DFT results

- homogeneous gas-phase protolytic reaction between Ti(OH)2F2 and H2O producing Ti(OH)3F and HF: ωB97M-V//ωB97X-D3(BJ) (remark: this method missed its lab check on activation energies; the saddle lies below the separated products) activation enthalpy at 298 K relative to the separated reactants on the singlet surface 29.1 kJ/mol
- reaction Ru(C6H6)(chd)* → Ru(chd)* + C6H6* on Al-terminated RuAl(100) precovered with 6.2 CH3 per nm², 1.61 nm² cell, chd: 1,3-cyclohexadiene: r2SCAN+rVV10//rev-vdW-DF2 (remark: the same calculation in rev-vdW-DF2 missed its lab check on clean surfaces' barriers) forward barrier E_a,fwd, referenced to the adsorbed reactant 1.64 eV, transition-state energy referenced to the vapor-phase reactant 0.75 eV
- regular Si-O bond near the interface of SiO2 on the polar faces of 4H-SiC (model 3), 0.2 Å into the amorphous SiO2 from interface 1, the Si face, (0001), of 4H-SiC against SiO2, total charge 0, reaction: Si-O + H2O → Si-OH + H-O: r2SCAN (remark: one path at one site in one model; a route with other bond changes is lower; HSE06 and r2SCAN have different tops; r2SCAN's zero-point terms may not suit the hybrids; only H's modes are counted; not checked against measurements) ZPE correction to the forward barrier (H) -0.136 eV, ΔZPE of the forward barrier for D -0.096 eV, ZPVE correction to the reverse reaction barrier with H -0.116 eV, ZPVE correction to the reverse reaction barrier with D -0.082 eV, ZPE correction to the reaction energy (H) -0.020 eV, zero-point energy correction to the reaction energy, with deuterium -0.014 eV
- aqueous-phase acid hydrolysis by H3O⁺ of the Si–O linkage in tin silicate modeled as the cluster SiF3-OSn(OH)3, plus 3 explicit H2O, etchant conc. 1 M, proceeding associatively: LC-ωPBE-D3(BJ)/SMD//B3LYP-D4 (remark: this method missed its lab check; includes the metal's uptake of water; the metal may hold too few waters; forms with a further bridge, which can be much lower, were left out) G_rel of the reactant complex (RC) at 25 °C, with the infinitely separated reactants set to zero -27.1 kJ/mol, ΔG at 25 °C from the separated reactants to the first transition state (Si–O bond formation with hydrogen transfer) -6.8 kJ/mol, ΔG of the first intermediate (adduct) vs. separated reactants at 25 °C -18.0 kJ/mol, ΔG of the second intermediate vs. separated reactants (adduct, 25 °C) -14.9 kJ/mol, Gibbs free energy change from the isolated reactants to transition state 3 (silicon–oxygen bond scission) at 25 °C 4.7 kJ/mol, G(product complex) − G(separated reactants) at 25 °C -13.5 kJ/mol
- an O vacancy near the interface of amorphous La2O3 on amorphous SiO2, 3.3 Å into the amorphous SiO2 from interface 2, at a site bonded to 2 Si: r2SCAN (remark: one site in one model; shallow levels aren't counted; a nearby site is lower; a lower state of another sort isn't counted) stable charge state at the VBM of amorphous La2O3 2 e, q(E_F = E_CBM), a-La2O3 0.00 e
- tetragonal strontium titanate in I4/mcm, Mo atom occupying a Ti lattice site (Mo_Ti), charge 0, spin 1, about C4h symmetry, nucleus: O with 1 Mo at 1.96 Å, 1 Ti at 1.97 Å and 2 Sr at 2.70 to 2.71 Å, 1.96 Å from the atom with the most spin, mean of 4 alike: r2SCAN on HSE06 geometries (remark: some of the distortion may be the host's own; in a test radical the isotropic part was over 25% off the all-electron value) ¹⁷O isotropic hyperfine coupling constant -0.20 MHz, uniaxial hyperfine constant b of the oxygen-17 nucleus (A∥ = a + 2b) -2.60 MHz
- HfO2 in the polar orthorhombic (Pca2₁) phase with anion-site N (3.12%) and compensating vacancies on 1.56% of the O sites, film normal (111), -2% biaxial strain, Hf32O61N2 supercell, collective polarization reversal through Pbcm (No. 57), oxygen crossing the cation planes: PBEsol (remark: the same calculation in r2SCAN+rVV10 missed its lab check; real films switch at far lower fields) forward intrinsic coercive field (maximum-slope estimate from the switching path) 20.1 MV/cm, intrinsic coercive field from max. dE/dP along the path, backward switching 20.3 MV/cm
- one Cs atom on suspended single-layer 1H-WS2 with one O substituting for S on the upper side: r2SCAN+rVV10 (remark: this method missed its lab check) E_bind at the most favourable binding site, free-atom reference, positive when bound 2.22 eV, transition-state energy for penetration relative to the free atom 12.45 eV, energy at the most stable site relative to bulk Cs -1.44 eV, E_f of the penetration transition state (μ_Cs = bulk Cs) 13.23 eV, relative energy of the deepest site (zero: adatom on pristine sheet) -0.52 eV, energy difference between the penetration transition state and an adatom on the pristine sheet, positive if the transition state is higher 14.14 eV